Computed values

We ran r²SCAN on a complex of a vacancy on the oxygen sublattice and niobium incorporated on the hafnium sublattice (VO–NbHf) in monoclinic HfO2 (on O bonded to 3 Hf at 2.08 Å on average, magnetization 0 μB per cell at charge +3 and 1 μB per cell at charge +2) (remark: the pair isn't bound at some charges; the host also self-traps holes; such energies were too low in their lab check) and found that its vertical transition energy for radiative hole capture, initial charge state +2 is 1.24 eV and its vertical absorption energy for exciting a valence band electron to the defect at charge +3 is 3.34 eV.
We ran HISS on iron incorporated on the silicon sublattice (FeSi) in β-Si3N4 (spin magnetic moments of 5 and 4 μB in charge states -1 and -2, respectively) (remark: such values missed their lab check) and found that its Eem for electron capture at q = -1 (vertical, if radiative) is 2.05 eV, its E_abs for electron photoemission to the conduction band from q = -2 (vertical) is 3.38 eV, its vertical transition energy for radiative hole capture, initial charge state -2 is 3.24 eV and its vertical absorption energy for exciting a valence band electron to the defect at charge -1 is 4.57 eV.
When ruthenium incorporated on the aluminum sublattice (RuAl) in Al1 N1 (spin magnetic moments of 1 and 0 μB in charge states +2 and +1, respectively) is calculated with DD-r2SCAN (remark: such values missed their lab check), the Eem for electron capture at q = +2 (vertical, if radiative) is 4.71 eV, the E_abs for electron photoemission to the conduction band from q = +1 (vertical) is 5.99 eV, the vertical transition energy for radiative hole capture, initial charge state +1 is 0.66 eV and the vertical absorption energy for exciting a valence band electron to the defect at charge +2 is 1.94 eV.
We ran DD-r2SCAN on a nitrogen-vacancy complex (VSi–NSi) in Si (spin magnetic moments of 0 and 1 μB in charge states +1 and 0, respectively) (remark: such values missed their lab check) and found that its Eem for electron capture at q = +1 (vertical, if radiative) is 0.74 eV, its E_abs for electron photoemission to the conduction band from q = 0 (vertical) is 1.12 eV and its vertical absorption energy for exciting a valence band electron to the defect at charge +1 is 0.41 eV.
When Li on Zn's site next to a vacancy of In in InGaZnO4 (P2/m) (with its cations ordered, on the In site with 6 O neighbours at a mean 2.19 Å, net spin 3 μB at charge +1 and 2 μB at charge 0) is calculated with DD-r2SCAN (remark: the same atoms are lower as another defect; such values missed their lab check), the Eem for electron capture at q = +1 (vertical, if radiative) is 1.62 eV and the vertical absorption energy for exciting a valence band electron to the defect at charge +1 is 2.46 eV.
When rhenium incorporated on the zirconium sublattice (ReZr) in monoclinic ZrO2 (spin magnetic moments of 1 and 2 μB in charge states +2 and +1, respectively) is calculated with HISS (remark: such values missed their lab check), the Eem for electron capture at q = +2 (vertical, if radiative) is 2.76 eV and the E_abs for electron photoemission to the conduction band from q = +1 (vertical) is 4.92 eV.
When an interstitial nickel atom (Ni_i) in Ga1 N1 (spin magnetic moments of 1 and 0 μB in charge states +1 and 0, respectively) is calculated with r²SCAN (remark: such energies were too low in their lab check), the Eem for electron capture at q = +1 (vertical, if radiative) is 0.23 eV, the E_abs for electron photoemission to the conduction band from q = 0 (vertical) is 1.58 eV, the vertical transition energy for radiative hole capture, initial charge state 0 is 0.78 eV and the vertical absorption energy for exciting a valence band electron to the defect at charge +1 is 2.13 eV.
We ran r²SCAN on silver incorporated on the silicon sublattice (AgSi) in 4H-SiC (Si_h site, net magnetic moment 1 μB at q = -2 and 0 μB at q = -3, not the lowest-energy form but a metastable one at q = -3) (remark: such energies were too low in their lab check) and found that its Eem for electron capture at q = -2 (vertical, if radiative) is 0.14 eV, its E_abs for electron photoemission to the conduction band from q = -3 (vertical) is 0.61 eV, its vertical transition energy for radiative hole capture, initial charge state -3 is 1.99 eV and its vertical absorption energy for exciting a valence band electron to the defect at charge -2 is 2.47 eV.
We ran HSE06 on Ru on C's site in C (Fd-3m) (net spin 0 μB at charge 0 and 1 μB at charge -1) (remark: such energies were too low in their lab check) and found that its Eem for electron capture at q = 0 (vertical, if radiative) is 0.11 eV, its E_abs for electron photoemission to the conduction band from q = -1 (vertical) is 0.74 eV, its vertical transition energy for radiative hole capture, initial charge state -1 is 4.56 eV and its vertical absorption energy for exciting a valence band electron to the defect at charge 0 is 5.18 eV.
We ran HSE06 on a complex of a vacancy on the silicon sublattice and gallium incorporated on the silicon sublattice (VSi–GaSi) in zinc-blende SiGe (atomically ordered alloy, net magnetization 1 μB/cell (q = 0), 0 μB/cell (q = -1)) (remark: the same atoms are lower as another defect; the spin is unsure; may be a broken-symmetry spin state; such energies were too low in their lab check) and found that its Eem for electron capture at q = 0 (vertical, if radiative) is 0.68 eV, its E_abs for electron photoemission to the conduction band from q = -1 (vertical) is 0.88 eV, its vertical transition energy for radiative hole capture, initial charge state -1 is 0.21 eV and its vertical absorption energy for exciting a valence band electron to the defect at charge 0 is 0.41 eV.
We ran DD-r2SCAN on phosphorus incorporated on the oxygen sublattice (PO) in α-quartz SiO2 (net magnetization 1 μB (q = +4), 0 μB (q = +3), metastable geometry for q = +3) (remark: it has rearranged away from the named sites; one charge is never the lowest (negative U); a lower electronic state was found; an unsure charge correction; such values missed their lab check) and found that its Eem for electron capture at q = +4 (vertical, if radiative) is 4.34 eV, its E_abs for electron photoemission to the conduction band from q = +3 (vertical) is 6.79 eV, its vertical transition energy for radiative hole capture, initial charge state +3 is 3.79 eV and its vertical absorption energy for exciting a valence band electron to the defect at charge +4 is 6.24 eV.
We ran r²SCAN on N on Ge's site next to Si on Ge's site in diamond-cubic Ge (Fd-3m) (net spin 1 μB at charge 0 and 0 μB at charge -1) (remark: such energies were too low in their lab check) and found that its Eem for electron capture at q = 0 (vertical, if radiative) is 0.09 eV and its vertical absorption energy for exciting a valence band electron to the defect at charge 0 is 0.36 eV.
We ran HISS on an interstitial gold atom (Au_i) in sapphire (Al2O3) (spin magnetic moments of 1 and 0 μB in charge states +2 and +1, respectively) (remark: the same atoms are lower as another defect; it has rearranged away from the named sites; such values missed their lab check) and found that its Eem for electron capture at q = +2 (vertical, if radiative) is 4.12 eV, its E_abs for electron photoemission to the conduction band from q = +1 (vertical) is 7.35 eV, its vertical transition energy for radiative hole capture, initial charge state +1 is 2.10 eV and its vertical absorption energy for exciting a valence band electron to the defect at charge +2 is 5.32 eV.
We ran DD-r2SCAN on a vacancy on the oxygen sublattice (VO) in cubic Y2O3 (spin magnetic moments of 1 and 0 μB in charge states +1 and 0, respectively) (remark: the host also self-traps holes; such values missed their lab check) and found that its vertical transition energy for radiative hole capture, initial charge state 0 is 4.15 eV and its vertical absorption energy for exciting a valence band electron to the defect at charge +1 is 5.74 eV.
When arsenic incorporated on the oxygen sublattice (AsO) in β-Ga2O3 (C2/m, monoclinic) (at the O site with 3 Ga neighbors (average distance 1.91 Å), spin moment 1 μB in the +2 charge state and 0 μB in the +1 charge state, with the +1 charge state in a metastable structure) is calculated with HISS (remark: one charge is never the lowest (negative U); such values missed their lab check), the Eem for electron capture at q = +2 (vertical, if radiative) is 1.38 eV and the E_abs for electron photoemission to the conduction band from q = +1 (vertical) is 3.81 eV.
When vanadium incorporated on the indium sublattice in bixbyite In2O3 (on In bonded to 6 O at 2.19 Å on average, magnetization 1 μB per cell at charge +1 and 2 μB per cell at charge 0) is calculated with r²SCAN (remark: one charge would lose its carrier to a band; the host also self-traps holes; such energies were too low in their lab check), the vertical transition energy for radiative hole capture, initial charge state 0 is 1.04 eV.
When a vacancy on the lanthanum sublattice (VLa) in hexagonal La2O3 (P-3m1, trigonal) (spin magnetic moments of 1 and 0 μB in charge states -2 and -3, respectively) is calculated with HSE06 (remark: one charge is never the lowest (negative U); such energies were too low in their lab check), the Eem for electron capture at q = -2 (vertical, if radiative) is 2.80 eV.
We ran HISS on Cu on Hf's site in HfZrO4 (Pc) (net spin 1 μB at charge -2 and 0 μB at charge -3) (remark: the host also self-traps holes; such values missed their lab check) and found that its vertical transition energy for radiative hole capture, initial charge state -3 is 3.38 eV and its vertical absorption energy for exciting a valence band electron to the defect at charge -2 is 5.76 eV.